Calculated properties

## cubic V2MoFe [#225], (111)-oriented surface, top layer Fe, then V
r2SCAN meta-GGA results
electron work function: 4.2 eV

## hexagonal MnBe2 [#194], (10-10)-oriented surface, top layer a half-occupied layer of Mn2Be, then 2 Be
r2SCAN meta-GGA results
electron work function: 4.6 eV

## tetragonal ordered Hf0.2Zr0.8C [#139], (101)-oriented surface, top layer a half-occupied layer of C, then Zr, C, Zr, C, Zr, C and Hf
r2SCAN meta-GGA results
electron work function: 3.5 eV

## DyOs2Si2 [I4/mmm], (103) surface, ending in Os over Si
r2SCAN meta-GGA results
electron work function: 4.4 eV

## hexagonal CeNi2Al3 [#191], (10-10)-oriented surface, top layer CeAl, then Ni
r2SCAN meta-GGA results
electron work function: 3.4 eV

## MnFeGe [P-3m1], (10-11) surface, ending in Ge over Fe
r2SCAN meta-GGA results
electron work function: 4.8 eV

## tetragonal Ba6ZnAl [#139], (103)-oriented surface, top layer Zn, then 3 Ba
r2SCAN meta-GGA results
electron work function: 2.4 eV

## tetragonal ZrSnTe [#129], (001)-oriented surface, top layer Te, then Zr
r2SCAN meta-GGA results
electron work function: 4.7 eV